Simulation summary

When a zirconium atom occupying an aluminum lattice site (Zr_{Al}) in Al8SbAs7 [F-43m, #216] (an ordered alloy, on the 16e site with 4 As neighbours at a mean 2.48 Å, in the growth that favours it most, with chemical potentials relative to the elements of -1.6 eV for Zr and -0.17 eV for Al) is calculated with r2SCAN with HSE06 band edges + a polaron self-interaction correction (remark: not checked against measurements), the ΔE_f(q = 0) with the Fermi energy at the VBM is 2.25 eV.
When interstitial Mg in BiSbTe3 [P2/m] (an ordered alloy, in the growth that favours it most, with chemical potentials relative to the elements of -1.83 eV for Mg) is calculated with r2SCAN+rVV10 with HSE06 band edges (remark: an unsure finite-size correction; a lower state may be missing; not checked against measurements), the ΔE_f(q = +2) with the Fermi energy at the VBM is 0.31 eV and the defect formation enthalpy with the Fermi energy at midgap is 0.91 eV.